Calculated properties

According to DFT (LDA), Mg_Sn in Mn3GeSn2 [#191] (site fraction 1/12) has a density of states within about 0.4 eV of the Fermi level of 0.953 states/eV per atom, a spin polarisation near the Fermi level of 5.36 % and a largest spin moment on one atom of 2.294 μB.